With r2SCAN+rVV10, we obtain for the reaction Si2H6(g) → SiH3* + SiH3* (dissociative adsorption) at the two atoms of one dimer (bare Ge and bare Ge) on Cl/Ge(001)-(2×1), Cl-covered everywhere but the reaction site (A = 2.56 nm² per surface cell) (remark: the saddle may be that of another motion) a ZPE correction to the activation barrier, relative to the adsorbed state of -0.01 eV and a zero-point correction to ETS, with the separated reactants as the zero of energy of 0.03 eV. With r2SCAN, we obtain for CsCl-type RhAl(110) roughened by a two-layer-high mound of about one monolayer of its own atoms (periodic surface cell of 100 Å²) (remark: not checked against measurements; a wider cell would probably scatter more) a k∥-conserving fraction of electron reflection of 0.67 and a share of reflected electrons that change band of 0.24. With r2SCAN+rVV10//rev-vdW-DF2, we obtain for the decomposition of surface-bound (CH3)3CNH2 to surface-bound CH3C(CH2)(CH3)NH2 and hydrogen adatom on W(110) (remark: not checked against measurements) a ΔEr (each adsorbed species calculated separately) of -0.83 eV. With a collision-limit estimate on CCSD(T)//PBE0-D3(BJ), we obtain for the gas-phase reaction Hf(OH)2 → Hf(OH) + OH (remark: not checked against measurements; spin-orbit coupling is treated only roughly) an upper limit of log10 k∞ (k∞ in s⁻¹) at 200 °C of -44.7, an upper limit of log10 k∞ (k∞ in s⁻¹) at 300 °C of -33.8 and an upper limit of log10 k∞ (k∞ in s⁻¹) at 400 °C of -26.2. With PBEsol ΔSCF on r2SCAN+rVV10 geometries, we obtain for a Cl atom (in BCl; bonded to B) of the adsorbed product of the step O-H* + O-BCl2* → (O)2BCl* + HCl (earlier: BCl3 binds at O-H and loses Cl as HCl) on amorphous SiO2 with 4.1 OH per nm² (coverage 0.69 per nm²) (remark: its lab check passed, but had no case like this; one small patch, and a learned potential made the glass; the surface is metastable, as it has a lower form; the product may have lower forms) a Cl 2p3/2 binding energy (referenced to the vacuum level of the adsorbate-free surface, calibrated to one measured line) of 205.76 eV. Calculations on an O atom (bonded to 3 In and 1 Ga; 3.58 Å from the defect) at interstitial H (charge +1; as a hydroxyl; nearest metals In at 2.8 Å, Ga at 2.9 Å, In at 2.9 Å, In at 3.1 Å and In at 3.1 Å) in amorphous In-Ga oxide (In:Ga = 3:1) with r2SCAN (remark: such values missed their lab check; a learned potential made the glass; includes a lasting rearrangement of the glass) yield a ¹⁷O QCC (C_Q) of -2.47 MHz and an EFG asymmetry parameter η of 0.53. With r2SCAN+rVV10, we obtain for a free-standing (011) slab of polar orthorhombic (Pca21) HfO2 with 8 cation layers (polar axis ∥ c, double-sided HF adsorption at 1 per 37 Å² per face) (remark: not checked against measurements; it may have no barrier to the lower form; only metastable) an average Bader charge on the cations of cation plane 7, counting from the surface with positive polarization charge of 2.65 e and an average Bader charge on the cations of cation plane 8, counting from the surface with positive polarization charge of 2.66 e. With HSE06 on r2SCAN geometries, we obtain for a Zn atom (bonded to 4 O; 3.32 Å from the defect) at interstitial H (charge -1; as H on metal; nearest metals Zn at 1.6 Å, Ga at 1.8 Å, In at 3.0 Å, In at 3.2 Å and Zn at 3.3 Å) in a-InGaZnO (In:Ga:Zn = 2:1:1) (remark: such values missed their lab check; a learned potential made the glass; usually not the lowest form at this charge) a ⁶⁷Zn quadrupole coupling constant (C_Q) of -19.0 MHz.